RuIr3O8 (space group Immm) / r2SCAN / per-axis rms displacement of Ru atoms from equilibrium at 0 K 0.027 Å / per-axis rms displacement of Ir atoms from equilibrium at 0 K 0.023 Å / per-axis rms displacement of O atoms from equilibrium at 0 K 0.048 Å
CdZnSe2 (space group R3m) / r²SCAN+rVV10 / per-axis rms displacement of Cd atoms from equilibrium at 0 K 0.047 Å / per-axis rms displacement of Zn atoms from equilibrium at 0 K 0.050 Å / per-axis rms displacement of Se atoms from equilibrium at 0 K 0.044 Å